Formula, Space group, System, Functional, net magnetic moment μ [Bohr magnetons per atom]
Co7Ag, "Fm-3m, #225", at the lattice parameters of Rh7Ag, DFT-PBEsol, 1.56